Computed values

r²SCAN on HSE06 geometries predicts that the F_{O}–F_{O} complex in polar orthorhombic HfO2 in Pca2_1 (charge -1, spin 1/2, on the O site with 3 Hf at a mean 2.10 Å and the O site with 4 Hf at a mean 2.18 Å, about C1 symmetry, nucleus: Hf with 7 O at 2.03 to 2.27 Å, 5.87 Å from the atom with the most spin) (remark: this charge is never the stable one; the electron may be partly the host's own) has a Voronoi spin population of the atom of 0.004 electrons.